{"compound": "beta-Ga2O3", "space_group": "C2/m", "system": "Ir_Ga center, charge +1, spin 1/2, on the Ga site with 6 O at a mean 2.00 Å, about Cs symmetry, nucleus: Ga with 6 O at 1.91 to 2.14 Å, 3.13 Å from the atom with the most spin, mean of 2 alike", "method": "HSE06", "remark": "the isotropic part lacks core polarization", "gallium-69 hyperfine parameter along the principal axis of weakest coupling [MHz]": 20.2, "⁶⁹Ga A-tensor eigenvalue of intermediate magnitude [MHz]": 20.4, "gallium-69 hyperfine parameter along the principal axis of strongest coupling [MHz]": 24.0}
{"compound": "wurtzite GaN", "space_group": "P63mc", "system": "Fe_Ga–P_N complex, charge +1, spin 2, about C3v symmetry, nucleus: Ga with 3 N at 1.92 to 1.93 Å and 1 P at 2.26 Å, 3.71 Å from the atom with the most spin, mean of 3 alike", "method": "HSE06", "remark": "may be spin-contaminated; the isotropic part lacks core polarization", "gallium-69 hyperfine parameter along the principal axis of weakest coupling [MHz]": 7.10, "⁶⁹Ga A-tensor eigenvalue of intermediate magnitude [MHz]": 7.35, "gallium-69 hyperfine parameter along the principal axis of strongest coupling [MHz]": 10.8}
{"compound": "zinc-blende GaP", "space_group": "F-43m", "system": "Au on Ga's site, charge -1, spin 1/2, about Cs symmetry, nucleus: Ga with 4 P at 2.32 to 2.37 Å, 5.95 Å from the atom with the most spin", "method": "HSE06", "remark": "the isotropic part lacks core polarization", "gallium-69 hyperfine parameter along the principal axis of weakest coupling [MHz]": 32.4, "⁶⁹Ga A-tensor eigenvalue of intermediate magnitude [MHz]": 32.5, "gallium-69 hyperfine parameter along the principal axis of strongest coupling [MHz]": 44.8}
{"compound": "low quartz (SiO2)", "system": "Ga_Si–P_Si complex, charge +1, spin 1/2, about C1 symmetry, nucleus: Ga with 4 O at 1.75 to 1.92 Å, part of the defect, 1.92 Å from the atom with the most spin", "method": "HSE06", "remark": "HSE06, which gave the structure, may spread the hole too far; the isotropic part lacks core polarization", "gallium-69 hyperfine parameter along the principal axis of weakest coupling [MHz]": -79.3, "⁶⁹Ga A-tensor eigenvalue of intermediate magnitude [MHz]": -82.3, "gallium-69 hyperfine parameter along the principal axis of strongest coupling [MHz]": -85.0}
{"compound": "zinc-blende GaAs", "space_group": "F-43m", "system": "O_As–Si_Ga complex, charge -1, spin 1/2, about Cs symmetry, nucleus: Ga with 4 As at 2.44 to 2.46 Å, 4.37 Å from the atom with the most spin, mean of 2 alike", "method": "HSE06", "remark": "this charge is never the stable one; the isotropic part lacks core polarization", "gallium-69 hyperfine parameter along the principal axis of weakest coupling [MHz]": 77.2, "⁶⁹Ga A-tensor eigenvalue of intermediate magnitude [MHz]": 78.4, "gallium-69 hyperfine parameter along the principal axis of strongest coupling [MHz]": 85.2}
{"compound": "wurtzite AlN", "space_group": "P63mc", "system": "B on Al's site next to Ga on Al's site, charge +1, spin 1/2, about C1 symmetry, nucleus: Ga with 4 N at 1.93 to 2.04 Å, part of the defect, 3.74 Å from the atom with the most spin", "method": "HSE06", "remark": "the isotropic part lacks core polarization", "gallium-69 hyperfine parameter along the principal axis of weakest coupling [MHz]": -0.19, "⁶⁹Ga A-tensor eigenvalue of intermediate magnitude [MHz]": -1.19, "gallium-69 hyperfine parameter along the principal axis of strongest coupling [MHz]": -1.28}
{"compound": "monoclinic ZrO2", "system": "Ga_Zr–Ti_Zr complex, charge 0, spin 1/2, about C1 symmetry, nucleus: Ga with 4 O at 1.90 to 1.99 Å, part of the defect, 2.61 Å from the atom with the most spin", "method": "HSE06", "remark": "a lower, rearranged state exists; the isotropic part lacks core polarization", "gallium-69 hyperfine parameter along the principal axis of weakest coupling [MHz]": -39.9, "⁶⁹Ga A-tensor eigenvalue of intermediate magnitude [MHz]": -41.1, "gallium-69 hyperfine parameter along the principal axis of strongest coupling [MHz]": -42.0}